| Crystal | Case | Functional | Remark | Result |
|---|---|---|---|---|
| Si-O bond breaking by HF₂⁻(aq) in SiO₂ modeled as a SiF₃-OSiF₃ cluster | 3 further explicit waters, etchant at 1 mol/L, associative path | LC-ωPBE-D3(BJ)/SMD//B3LYP-D4 | this method missed its lab check | relative Gibbs energy of the pre-reactive complex (25 °C, separated reactants as zero) 13.4 kJ/mol; free energy of intermediate 1 (adduct) at 25 °C with respect to the separated reactants -19.6 kJ/mol; ΔG(isolated reactants → TS2) at 25 °C (Si-F formation and 4 H transfers in TS2) 2.5 kJ/mol; ΔG of the second intermediate vs. separated reactants (adduct, 25 °C) -46.9 kJ/mol; TS3 free energy vs. free reactants (Si-O bond rupture, 25 °C) -19.6 kJ/mol; Gibbs free energy of the third intermediate (adduct) relative to the separated reactants at 25 °C -32.8 kJ/mol |
| the aqueous cleavage of the Ti-N bond of Ti(OH)3-NHTi(OH)3 (a cluster model of the oxidised surface of a nitride of Ti) by two HF | 3 further explicit waters, etchant at 1 mol/L, its parts already together, a path on which the metal first binds the new group | PBE0-D3(BJ)/SMD//B3LYP-D4 | this method missed its lab check; includes the metal's uptake of water; the metal may hold too few waters; forms with a further bridge, which can be much lower, were left out | relative Gibbs energy of the pre-reactive complex (25 °C, separated reactants as zero) -26.6 kJ/mol; activation free energy ΔG‡ from the isolated reactants to TS1 at 25 °C (H transfer with formation of the Ti-F bond) -18.0 kJ/mol; Gibbs free energy of the first intermediate (bond intact, new non-water ligand on the metal) relative to the separated reactants at 25 °C -60.2 kJ/mol; free energy of the second transition state (formation of the Ti–F bond) relative to the isolated reactants at 25 °C -43.1 kJ/mol; Gibbs free energy of the second intermediate (bond intact, new non-water ligand on the metal) relative to the separated reactants at 25 °C -87.3 kJ/mol; G_rel of the product complex (25 °C, reference: infinitely separated reactants) -128.4 kJ/mol |
| the aqueous oxidation of the Si-Ge bond of SiH-Ge at a corner of a ten-atom cage cut from silicon and capped with H, as on a (111) face, with Si elsewhere (a cluster model of SiGe) by HO2⁻ | 3 further explicit waters, etchant at 1 mol/L, multistep oxidation | PBE0-D3(BJ)/SMD//B3LYP-D4 | this method missed its lab check | relative Gibbs energy of the pre-reactive complex (25 °C, separated reactants as zero) 19.9 kJ/mol; Gibbs free energy change at 25 °C from the separated reactants to transition state 1 (Si-O bond-forming step) 38.8 kJ/mol; ΔGIM relative to the sum of the isolated reactants (adduct intermediate, T = 25 °C) 15.7 kJ/mol; free energy of the second transition state (formation of the Ge-O bond with cleavage of the Si-Ge and O-O bonds) with respect to the isolated reactants at 25 °C 54.5 kJ/mol; G_rel of the product complex (25 °C, reference: infinitely separated reactants) -368.4 kJ/mol |
| Si-O bond breaking by H₂PO₄⁻(aq) in SiO₂ modeled as a Si(OSiH₃)₂F-OSiH₃ cluster | 3 further explicit waters, etchant at 1 mol/L, associative path | LC-ωPBE-D3(BJ)/SMD//B3LYP-D4 | this method missed its lab check | relative Gibbs energy of the pre-reactive complex (25 °C, separated reactants as zero) 32.6 kJ/mol; ΔGIM relative to the sum of the isolated reactants (adduct intermediate, T = 25 °C) 16.5 kJ/mol; ΔG(separated reactants → TS2) for Si–O bond cleavage with transfer of hydrogen at 25 °C 35.5 kJ/mol; G_rel of the product complex (25 °C, reference: infinitely separated reactants) 16.8 kJ/mol |
| the aqueous cleavage of the Si-O bond of SiH3-OSiH3 (a cluster model of hydrogen silsesquioxane) by F⁻ | 3 further explicit waters, etchant at 1 mol/L, associative path | LC-ωPBE-D3(BJ)/SMD//B3LYP-D4 | this method missed its lab check | relative Gibbs energy of the pre-reactive complex (25 °C, separated reactants as zero) 40.5 kJ/mol; ΔGIM relative to the sum of the isolated reactants (adduct intermediate, T = 25 °C) 29.1 kJ/mol; G_rel of the product complex (25 °C, reference: infinitely separated reactants) 45.7 kJ/mol |
| oxidation by aqueous HO₂⁻ of the Ge–Ge bond in germanium modeled as a GeH(GeH₃)(OH)–GeH₃ cluster | 3 further explicit waters, etchant at 1 mol/L, one-step oxidation | r2SCAN-D4/SMD//B3LYP-D4 | this method missed its lab check | relative Gibbs energy of the pre-reactive complex (25 °C, separated reactants as zero) 5.9 kJ/mol; Gibbs energy of the transition state relative to the separated reactants (2 Ge-O bonds form, Ge-Ge breaks, O-O breaks and H transfer, 25 °C) 40.8 kJ/mol; G_rel of the product complex (25 °C, reference: infinitely separated reactants) -348.5 kJ/mol |
| splitting of the Ge-Ge bond by aqueous F⁻ in the Ge(GeH₃)₃-GeH₃ cluster representing germanium | 3 further explicit waters, etchant at 1 mol/L, direct path with no adduct | r2SCAN-D4/SMD//B3LYP-D4 | this method missed its lab check | relative Gibbs energy of the pre-reactive complex (25 °C, separated reactants as zero) 33.0 kJ/mol; G(intermediate) − G(separated reactants) at 25 °C (bond broken, new group on the center) 146.9 kJ/mol; ΔG_TS2 (Ge-O bond forming + H transfer, T = 25 °C, relative to the free reactants) 160.7 kJ/mol; G_rel of the product complex (25 °C, reference: infinitely separated reactants) 89.8 kJ/mol |
| breaking of the Ge-Te bond in a cluster model of GeTe, GeH₂(OH)-TeGeH₃, on reaction with HBr in the aqueous phase | 3 further explicit waters, etchant at 1 mol/L, its parts already together, direct path with no adduct | PBE0-D3(BJ)/SMD//B3LYP-D4 | this method missed its lab check | relative Gibbs energy of the pre-reactive complex (25 °C, separated reactants as zero) 8.0 kJ/mol; G_rel of the product complex (25 °C, reference: infinitely separated reactants) 52.3 kJ/mol |
| Ge-Cl cleavage by HF(aq) in Ge(OH)₃-Cl | 3 further explicit waters, etchant at 1 mol/L, associative path | PBE0-D3(BJ)/SMD//B3LYP-D4 | this method missed its lab check | relative Gibbs energy of the pre-reactive complex (25 °C, separated reactants as zero) 13.6 kJ/mol; activation free energy ΔG‡ from the isolated reactants to TS1 at 25 °C (H transfer with formation of the Ge-F bond) 34.4 kJ/mol; free energy of intermediate 1 (adduct) at 25 °C with respect to the separated reactants 10.1 kJ/mol; Gibbs energy ΔG of transition state 2 (transfer of hydrogen) relative to the infinitely separated reactants at 25 °C 12.1 kJ/mol; ΔG of the second intermediate vs. separated reactants (adduct, 25 °C) 11.2 kJ/mol; G_rel of the product complex (25 °C, reference: infinitely separated reactants) 13.7 kJ/mol |
| the aqueous cleavage of the Si-O bond of Si(OSiH3)(OH)F-OSiH3 (a cluster model of SiO2) by water (helped by H3PO4) | 3 further explicit waters, etchant at 1 mol/L, associative path | LC-ωPBE-D3(BJ)/SMD//B3LYP-D4 | this method missed its lab check | relative Gibbs energy of the pre-reactive complex (25 °C, separated reactants as zero) 17.0 kJ/mol; Gibbs free energy change at 25 °C from the separated reactants to transition state 1 (Si-O bond-forming step) 66.0 kJ/mol; free energy of intermediate 1 (adduct) at 25 °C with respect to the separated reactants 41.1 kJ/mol; Gibbs energy ΔG of transition state 2 (transfer of hydrogen) relative to the infinitely separated reactants at 25 °C 53.5 kJ/mol; ΔG of the second intermediate vs. separated reactants (adduct, 25 °C) 49.1 kJ/mol; Gibbs free energy of the third intermediate (adduct) relative to the separated reactants at 25 °C 58.4 kJ/mol |
| oxidative attack by H₂O₂ on the Ge–H bond of Ge(OH)₃-H in water | 3 further explicit waters, etchant at 1 mol/L, multistep oxidation | LC-ωPBE-D3(BJ)/SMD//B3LYP-D4 | this method missed its lab check | relative Gibbs energy of the pre-reactive complex (25 °C, separated reactants as zero) 24.6 kJ/mol; free energy of TS1 with respect to the isolated reactants at 25 °C (Ge–O formation with 2 H transfers) 81.7 kJ/mol; ΔGIM relative to the sum of the isolated reactants (adduct intermediate, T = 25 °C) 79.5 kJ/mol; free energy of the second transition state (formation of the H-O bond with cleavage of the Ge-H and O-O bonds) with respect to the isolated reactants at 25 °C 164.1 kJ/mol; G_rel of the product complex (25 °C, reference: infinitely separated reactants) -356.2 kJ/mol |
| F⁻ pathway for Si–O cleavage of the SiO_xN_y model cluster SiF₃-OSi(NH₂)₃ in water | 3 further explicit waters, etchant at 1 mol/L, associative path | ωB97M-V/SMD//B3LYP-D4 | this method missed its lab check | relative Gibbs energy of the pre-reactive complex (25 °C, separated reactants as zero) 37.6 kJ/mol; free energy of intermediate 1 (adduct) at 25 °C with respect to the separated reactants -23.7 kJ/mol; free energy of the second transition state (formation of the Si–O bond) relative to the isolated reactants at 25 °C 1.7 kJ/mol; ΔG of the second intermediate vs. separated reactants (adduct, 25 °C) -14.5 kJ/mol; relative Gibbs energy of the third transition state (hydrogen transfer, 25 °C, separated reactants = 0) -10.7 kJ/mol; Gibbs free energy of the third intermediate (adduct) relative to the separated reactants at 25 °C -33.7 kJ/mol |
| aqueous cleavage of the Ge-Si bond of Ge(OSiH3)3-SiH3 (a cluster model of SiGe under its native oxide) by water | 3 further explicit waters, in pure water, direct path with no adduct | r2SCAN-D4/SMD//B3LYP-D4 | this method missed its lab check | relative Gibbs energy of the pre-reactive complex (25 °C, separated reactants as zero) 22.0 kJ/mol; ΔG(separated reactants → TS, 25 °C) for concerted Ge–O formation, Ge–Si cleavage and H transfer 168.2 kJ/mol; G_rel of the product complex (25 °C, reference: infinitely separated reactants) 9.8 kJ/mol |
| Si–O bond cleavage in Si(OSiH₃)₂(OH)-OSiH₃ (SiO₂ cluster model) by HF₂⁻ and NH₄⁺ in aqueous solution | 3 further explicit waters, etchant at 1 mol/L, its parts already together, associative path | r2SCAN-D4/SMD//B3LYP-D4 | this method missed its lab check | relative Gibbs energy of the pre-reactive complex (25 °C, separated reactants as zero) 15.3 kJ/mol; Gibbs free energy change at 25 °C from the separated reactants to transition state 1 (Si-F bond-forming step) 49.9 kJ/mol; free energy of intermediate 1 (adduct) at 25 °C with respect to the separated reactants 32.0 kJ/mol; Gibbs energy ΔG of transition state 2 (transfer of hydrogen) relative to the infinitely separated reactants at 25 °C 33.5 kJ/mol; ΔG of the second intermediate vs. separated reactants (adduct, 25 °C) 34.8 kJ/mol; TS3 free energy vs. free reactants (Si-O bond rupture, 25 °C) 46.5 kJ/mol |
| Si–Si oxidation by HO₂⁻(aq) in silicon modeled as the Si(SiH₃)₂(OH)-SiH₃ cluster | no further explicit waters, etchant at 1 mol/L, multistep oxidation | ωB97M-V/SMD//B3LYP-D4 | this method missed its lab check; with so few waters the separated reactants lie too high, so the etchant seems too reactive | relative Gibbs energy of the pre-reactive complex (25 °C, separated reactants as zero) -28.9 kJ/mol; activation free energy ΔG‡ from the isolated reactants to TS1 at 25 °C (H transfer with formation of the Si-O bond) 9.3 kJ/mol; ΔGIM relative to the sum of the isolated reactants (adduct intermediate, T = 25 °C) -30.2 kJ/mol; second transition-state free energy at 25 °C for silicon–oxygen bond formation with hydrogen transfer and cleavage of the Si–Si and O–O bonds, referenced to infinitely separated reactants -18.7 kJ/mol; G_rel of the product complex (25 °C, reference: infinitely separated reactants) -547.8 kJ/mol |
| the aqueous cleavage of the Si-O bond of Si(OH)3-OSiH3 (a cluster model of SiO2) by HF with H3O⁺ | 3 further explicit waters, etchant at 1 mol/L, its parts already together, associative path | r2SCAN-D4/SMD//B3LYP-D4 | this method missed its lab check | relative Gibbs energy of the pre-reactive complex (25 °C, separated reactants as zero) 21.4 kJ/mol; activation free energy ΔG‡ from the isolated reactants to TS1 at 25 °C (H transfer with formation of the Si-F bond) 60.1 kJ/mol; free energy of intermediate 1 (adduct) at 25 °C with respect to the separated reactants 40.5 kJ/mol; Gibbs energy ΔG of transition state 2 (transfer of hydrogen) relative to the infinitely separated reactants at 25 °C 41.0 kJ/mol; ΔG of the second intermediate vs. separated reactants (adduct, 25 °C) 39.2 kJ/mol; TS3 free energy vs. free reactants (Si-O bond rupture, 25 °C) 43.6 kJ/mol |
| hydrolytic cleavage of the silicon–oxygen bond of the SiO₂ model compound SiF₃-OSi(OH)₂F facilitated by aqueous H₃PO₄ | 3 further explicit waters, etchant at 1 mol/L, associative path | PBE0-D3(BJ)/SMD//B3LYP-D4 | this method missed its lab check | relative Gibbs energy of the pre-reactive complex (25 °C, separated reactants as zero) 3.6 kJ/mol; free energy of intermediate 1 (adduct) at 25 °C with respect to the separated reactants 11.7 kJ/mol; Gibbs energy ΔG of transition state 2 (transfer of hydrogen) relative to the infinitely separated reactants at 25 °C 19.7 kJ/mol; ΔG of the second intermediate vs. separated reactants (adduct, 25 °C) 7.3 kJ/mol; ΔG(TS3, Si–O cleavage + H transfer) vs. separated reactants at 25 °C 37.2 kJ/mol; G_rel of the product complex (25 °C, reference: infinitely separated reactants) 22.6 kJ/mol |
| wet chemical oxidation of the Si-Ge bond in SiGe (cluster model Si(GeH₃)(OH)₂-GeH₃) by aqueous Cl₂ | 3 further explicit waters, etchant at 1 mol/L, one-step oxidation | ωB97M-V/SMD//B3LYP-D4 | this method missed its lab check | relative Gibbs energy of the pre-reactive complex (25 °C, separated reactants as zero) 17.5 kJ/mol; transition-state free energy relative to infinitely separated reactants at 25 °C (Si–Cl and Ge–Cl bonds form as Si–Ge and Cl–Cl bonds break) 78.0 kJ/mol; G_rel of the product complex (25 °C, reference: infinitely separated reactants) -361.0 kJ/mol |
| the aqueous cleavage of the Ga-As bond of Ga(OH)2(H2O)-AsH2 (a cluster model of GaAs) by acid hydrolysis with H3O⁺ | 3 further explicit waters, etchant at 1 mol/L, hydrolysis | LC-ωPBE-D3(BJ)/SMD//B3LYP-D4 | this method missed its lab check; includes the metal's uptake of water; the metal may hold too few waters | relative Gibbs energy of the pre-reactive complex (25 °C, separated reactants as zero) -6.7 kJ/mol; relative Gibbs free energy of transition state 1 (H transfer, 25 °C, separated reactants = 0) 48.9 kJ/mol; free-energy change at 25 °C from the separated reactants to the intermediate with the bond unbroken and no new group besides water on the metal -0.5 kJ/mol; G_rel of the product complex (25 °C, reference: infinitely separated reactants) 0.7 kJ/mol |
| aqueous cleavage of the Hf-O bond of Hf(OH)3-OAl(OH)2(H2O) (a cluster model of doped or mixed HfO2) by H2O2 (keeping its O-O bond) | 3 further explicit waters, etchant at 1 mol/L, a path on which the metal first binds the new group | PBE0-D3(BJ)/SMD//B3LYP-D4 | this method missed its lab check; includes the metal's uptake of water; the metal may hold too few waters; forms with a further bridge, which can be much lower, were left out | relative Gibbs energy of the pre-reactive complex (25 °C, separated reactants as zero) -71.2 kJ/mol; Gibbs free energy change at 25 °C from the separated reactants to transition state 1 (Hf-O bond-forming step) -29.0 kJ/mol; Gibbs free energy of the first intermediate (bond intact, new non-water ligand on the metal) relative to the separated reactants at 25 °C -57.1 kJ/mol; Gibbs energy ΔG of transition state 2 (transfer of hydrogen) relative to the infinitely separated reactants at 25 °C -46.9 kJ/mol; Gibbs free energy of the second intermediate (bond intact, new non-water ligand on the metal) relative to the separated reactants at 25 °C -75.5 kJ/mol; TS3 free energy relative to infinitely separated reactants (Hf–O bond-forming step with 3 H transfers, T = 25 °C) -53.6 kJ/mol |
| aqueous cleavage of the Ge-O bond of Ge(OH)3-OSiH3 (a cluster model of SiGe's oxide) by H2O2 (keeping its O-O bond) | 3 further explicit waters, etchant at 1 mol/L, associative path | r2SCAN-D4/SMD//B3LYP-D4 | this method missed its lab check | relative Gibbs energy of the pre-reactive complex (25 °C, separated reactants as zero) 14.8 kJ/mol; activation free energy ΔG‡ from the isolated reactants to TS1 at 25 °C (H transfer with formation of the Ge-O bond) 33.2 kJ/mol; ΔGIM relative to the sum of the isolated reactants (adduct intermediate, T = 25 °C) 29.3 kJ/mol; ΔG(separated reactants → TS2) for Ge–O bond cleavage with transfer of hydrogen at 25 °C 53.9 kJ/mol; G_rel of the product complex (25 °C, reference: infinitely separated reactants) 29.7 kJ/mol |
| the aqueous cleavage of the Si-O bond of Si(OH)F2-OSiH3 (a cluster model of SiO2) by NH2OH (by its O) | 3 further explicit waters, etchant at 1 mol/L, associative path | ωB97M-V/C-PCM//B3LYP-D4 | this method missed its lab check | relative Gibbs energy of the pre-reactive complex (25 °C, separated reactants as zero) 13.6 kJ/mol; Gibbs free energy change at 25 °C from the separated reactants to transition state 1 (Si-O bond-forming step) 36.2 kJ/mol; free energy of intermediate 1 (adduct) at 25 °C with respect to the separated reactants 3.9 kJ/mol; free energy of the second transition state (formation of the Si–O bond) relative to the isolated reactants at 25 °C 41.0 kJ/mol; ΔG of the second intermediate vs. separated reactants (adduct, 25 °C) 34.3 kJ/mol; Gibbs free energy of TS3 (3 H transfers) relative to the separated reactants at 25 °C 70.1 kJ/mol |
| Si-N bond breaking by OH⁻(aq) in SiCN modeled as a Si(CH₃)(NH₂)₂-NHSiH₃ cluster | 3 further explicit waters, etchant at 1 mol/L, associative path | ωB97M-V/C-PCM//B3LYP-D4 | this method missed its lab check | relative Gibbs energy of the pre-reactive complex (25 °C, separated reactants as zero) 34.9 kJ/mol; Gibbs free energy change at 25 °C from the separated reactants to transition state 1 (Si-O bond-forming step) 66.3 kJ/mol; ΔGIM relative to the sum of the isolated reactants (adduct intermediate, T = 25 °C) 57.4 kJ/mol; ΔG(separated reactants → TS2) for Si–N bond cleavage with transfer of hydrogen at 25 °C 86.6 kJ/mol; G_rel of the product complex (25 °C, reference: infinitely separated reactants) -14.7 kJ/mol |
| the aqueous cleavage of the Si-O bond of SiF3-OSiH3 (a cluster model of SiO2) by water (helped by H2PO4⁻) | 3 further explicit waters, etchant at 1 mol/L, associative path | r2SCAN-D4/SMD//B3LYP-D4 | this method missed its lab check | relative Gibbs energy of the pre-reactive complex (25 °C, separated reactants as zero) 18.9 kJ/mol; Gibbs free energy change at 25 °C from the separated reactants to transition state 1 (Si-O bond-forming step) 28.9 kJ/mol; free energy of intermediate 1 (adduct) at 25 °C with respect to the separated reactants -5.9 kJ/mol; ΔG of the second intermediate vs. separated reactants (adduct, 25 °C) -18.1 kJ/mol; Gibbs free energy of the third intermediate (adduct) relative to the separated reactants at 25 °C 9.2 kJ/mol; TS4 Gibbs energy ΔG referenced to the separate reactants at 25 °C (Si–O bond rupture) 27.5 kJ/mol |